Simulation summary

According to r2SCAN, intermetallic CaAg₂ (space group Fd-3m) has an absorption cross section per particle volume (C_abs/V) for a small sphere immersed in water, 400 to 700 nm of 61 μm²/μm³ and an absorption cross section per particle volume (C_abs/V) for a small sphere immersed in water, 700 to 1350 nm of 1.9 μm²/μm³.

According to r2SCAN, Ti₂GeN (space group P6₃/mmc) has an absorption cross section per particle volume (C_abs/V) for a small sphere immersed in water, 400 to 700 nm of 16 μm²/μm³ and an absorption cross section per particle volume (C_abs/V) for a small sphere immersed in water, 700 to 1350 nm of 5.8 μm²/μm³.

According to r2SCAN, intermetallic ScMgRh₂ (space group Fm-3m) has an absorption cross section per particle volume (C_abs/V) for a small sphere immersed in water, 400 to 700 nm of 23 μm²/μm³ and an absorption cross section per particle volume (C_abs/V) for a small sphere immersed in water, 700 to 1350 nm of 5.6 μm²/μm³.

At the r2SCAN level, TiPd7Cu4 (space group P-3m1) shows an absorption cross section per particle volume (C_abs/V) for a small sphere immersed in water, 400 to 700 nm of 15 μm²/μm³ and an absorption cross section per particle volume (C_abs/V) for a small sphere immersed in water, 700 to 1350 nm of 3.7 μm²/μm³.

According to r2SCAN, Ca2Pt4GeAs3 (space group P-4m2) has an absorption cross section per particle volume (C_abs/V) for a small sphere immersed in water, 400 to 700 nm of 24 μm²/μm³ and an absorption cross section per particle volume (C_abs/V) for a small sphere immersed in water, 700 to 1350 nm of 6.6 μm²/μm³.

According to r2SCAN, ZrRuAs (space group P-62m) has an absorption cross section per particle volume (C_abs/V) for a small sphere immersed in water, 400 to 700 nm of 11 μm²/μm³ and an absorption cross section per particle volume (C_abs/V) for a small sphere immersed in water, 700 to 1350 nm of 4.1 μm²/μm³.

According to r²SCAN+rVV10, La₄SiSe₂S (space group P2/m) has an absorption cross section per particle volume (C_abs/V) for a small sphere immersed in water, 400 to 700 nm of 18 μm²/μm³ and an absorption cross section per particle volume (C_abs/V) for a small sphere immersed in water, 700 to 1350 nm of 17 μm²/μm³.

According to r²SCAN+rVV10, Ba2SrSbN (space group P4/mmm) has an absorption cross section per particle volume (C_abs/V) for a small sphere immersed in water, 400 to 700 nm of 8.9 μm²/μm³ and an absorption cross section per particle volume (C_abs/V) for a small sphere immersed in water, 700 to 1350 nm of 2.2 μm²/μm³.

At the r2SCAN level, the indium zirconium telluride InZrTe (space group P4/nmm) shows an absorption cross section per particle volume (C_abs/V) for a small sphere immersed in water, 400 to 700 nm of 10 μm²/μm³ and an absorption cross section per particle volume (C_abs/V) for a small sphere immersed in water, 700 to 1350 nm of 8.5 μm²/μm³.

According to r2SCAN, CoRh2 (space group P4/nmm) has an absorption cross section per particle volume (C_abs/V) for a small sphere immersed in water, 400 to 700 nm of 8.2 μm²/μm³ and an absorption cross section per particle volume (C_abs/V) for a small sphere immersed in water, 700 to 1350 nm of 1.9 μm²/μm³.

At the r2SCAN level, Ta3MoGa2C2 (space group P3m1) shows an absorption cross section per particle volume (C_abs/V) for a small sphere immersed in water, 400 to 700 nm of 13 μm²/μm³ and an absorption cross section per particle volume (C_abs/V) for a small sphere immersed in water, 700 to 1350 nm of 5.1 μm²/μm³.

According to r2SCAN, intermetallic Ca₂Pd₅Pt₅ (space group Pmmm) has an absorption cross section per particle volume (C_abs/V) for a small sphere immersed in water, 400 to 700 nm of 17 μm²/μm³ and an absorption cross section per particle volume (C_abs/V) for a small sphere immersed in water, 700 to 1350 nm of 3.8 μm²/μm³.

According to r2SCAN, Nb₄GaC₂Sb (space group P-6m2) has an absorption cross section per particle volume (C_abs/V) for a small sphere immersed in water, 400 to 700 nm of 12 μm²/μm³ and an absorption cross section per particle volume (C_abs/V) for a small sphere immersed in water, 700 to 1350 nm of 4.9 μm²/μm³.

At the r2SCAN level, the niobium silicide Nb₂Si (space group Pnma) shows an absorption cross section per particle volume (C_abs/V) for a small sphere immersed in water, 400 to 700 nm of 12 μm²/μm³ and an absorption cross section per particle volume (C_abs/V) for a small sphere immersed in water, 700 to 1350 nm of 4.2 μm²/μm³.

At the r2SCAN level, intermetallic FeAgZn₂ (space group P4/mmm) shows an absorption cross section per particle volume (C_abs/V) for a small sphere immersed in water, 400 to 700 nm of 19 μm²/μm³ and an absorption cross section per particle volume (C_abs/V) for a small sphere immersed in water, 700 to 1350 nm of 5.1 μm²/μm³.

At the r2SCAN level, the hafnium tantalum nitride Hf₃TaN₂ (space group Cmcm) shows an absorption cross section per particle volume (C_abs/V) for a small sphere immersed in water, 400 to 700 nm of 15 μm²/μm³ and an absorption cross section per particle volume (C_abs/V) for a small sphere immersed in water, 700 to 1350 nm of 7.7 μm²/μm³.

At the r2SCAN level, Sr2Ir5Ge4 (space group Fmmm) shows an absorption cross section per particle volume (C_abs/V) for a small sphere immersed in water, 400 to 700 nm of 21 μm²/μm³ and an absorption cross section per particle volume (C_abs/V) for a small sphere immersed in water, 700 to 1350 nm of 4.6 μm²/μm³.

At the r2SCAN level, intermetallic Pd₅Pt₄Al₄ (space group I4/m) shows an absorption cross section per particle volume (C_abs/V) for a small sphere immersed in water, 400 to 700 nm of 20 μm²/μm³ and an absorption cross section per particle volume (C_abs/V) for a small sphere immersed in water, 700 to 1350 nm of 5.1 μm²/μm³.

At the r2SCAN level, intermetallic CaY₂Al₉ (space group R-3m) shows an absorption cross section per particle volume (C_abs/V) for a small sphere immersed in water, 400 to 700 nm of 11 μm²/μm³ and an absorption cross section per particle volume (C_abs/V) for a small sphere immersed in water, 700 to 1350 nm of 3.2 μm²/μm³.

At the r2SCAN level, Ta2MoZn (space group P4/mmm) shows an absorption cross section per particle volume (C_abs/V) for a small sphere immersed in water, 400 to 700 nm of 9.7 μm²/μm³ and an absorption cross section per particle volume (C_abs/V) for a small sphere immersed in water, 700 to 1350 nm of 3.4 μm²/μm³.

At the r2SCAN level, intermetallic Sr₂CaRh₄Sn₃ (space group P-4m2) shows an absorption cross section per particle volume (C_abs/V) for a small sphere immersed in water, 400 to 700 nm of 21 μm²/μm³ and an absorption cross section per particle volume (C_abs/V) for a small sphere immersed in water, 700 to 1350 nm of 6.6 μm²/μm³.

According to r2SCAN, intermetallic SrPd₂Cu₃ (space group P6/mmm) has an absorption cross section per particle volume (C_abs/V) for a small sphere immersed in water, 400 to 700 nm of 22 μm²/μm³ and an absorption cross section per particle volume (C_abs/V) for a small sphere immersed in water, 700 to 1350 nm of 7.0 μm²/μm³.

At the r2SCAN level, the calcium palladium arsenide Ca₃Pd₂As₄ (space group C2/m) shows an absorption cross section per particle volume (C_abs/V) for a small sphere immersed in water, 400 to 700 nm of 14 μm²/μm³ and an absorption cross section per particle volume (C_abs/V) for a small sphere immersed in water, 700 to 1350 nm of 6.0 μm²/μm³.

According to r2SCAN, intermetallic LiCu₂Sn (space group P6₃/mmc) has an absorption cross section per particle volume (C_abs/V) for a small sphere immersed in water, 400 to 700 nm of 14 μm²/μm³ and an absorption cross section per particle volume (C_abs/V) for a small sphere immersed in water, 700 to 1350 nm of 11 μm²/μm³.

According to r2SCAN, intermetallic Y₂PdAg (space group Fm-3m) has an absorption cross section per particle volume (C_abs/V) for a small sphere immersed in water, 400 to 700 nm of 33 μm²/μm³ and an absorption cross section per particle volume (C_abs/V) for a small sphere immersed in water, 700 to 1350 nm of 9.0 μm²/μm³.

According to r2SCAN, intermetallic SrMgAu₁₁ (space group C2/m) has an absorption cross section per particle volume (C_abs/V) for a small sphere immersed in water, 400 to 700 nm of 27 μm²/μm³ and an absorption cross section per particle volume (C_abs/V) for a small sphere immersed in water, 700 to 1350 nm of 3.3 μm²/μm³.

At the r2SCAN level, the tungsten rhodium boride W₂Rh₃B₅ (space group Imm2) shows an absorption cross section per particle volume (C_abs/V) for a small sphere immersed in water, 400 to 700 nm of 12 μm²/μm³ and an absorption cross section per particle volume (C_abs/V) for a small sphere immersed in water, 700 to 1350 nm of 4.3 μm²/μm³.

According to r2SCAN, intermetallic BaCu₂Sn (space group R-3m) has an absorption cross section per particle volume (C_abs/V) for a small sphere immersed in water, 400 to 700 nm of 23 μm²/μm³ and an absorption cross section per particle volume (C_abs/V) for a small sphere immersed in water, 700 to 1350 nm of 6.5 μm²/μm³.

At the r2SCAN level, intermetallic Li₅HgCd₄ (space group P4/mmm) shows an absorption cross section per particle volume (C_abs/V) for a small sphere immersed in water, 400 to 700 nm of 10 μm²/μm³ and an absorption cross section per particle volume (C_abs/V) for a small sphere immersed in water, 700 to 1350 nm of 2.5 μm²/μm³.

At the r2SCAN level, intermetallic MgTi₄Rh₅ (space group P4/mmm) shows an absorption cross section per particle volume (C_abs/V) for a small sphere immersed in water, 400 to 700 nm of 10 μm²/μm³ and an absorption cross section per particle volume (C_abs/V) for a small sphere immersed in water, 700 to 1350 nm of 6.8 μm²/μm³.

According to r2SCAN, ScAu (space group P21/m) has an absorption cross section per particle volume (C_abs/V) for a small sphere immersed in water, 400 to 700 nm of 24 μm²/μm³ and an absorption cross section per particle volume (C_abs/V) for a small sphere immersed in water, 700 to 1350 nm of 4.7 μm²/μm³.

At the r2SCAN level, the yttrium gallium germanide Y₈GaGe₅ (space group I-4) shows an absorption cross section per particle volume (C_abs/V) for a small sphere immersed in water, 400 to 700 nm of 18 μm²/μm³ and an absorption cross section per particle volume (C_abs/V) for a small sphere immersed in water, 700 to 1350 nm of 5.3 μm²/μm³.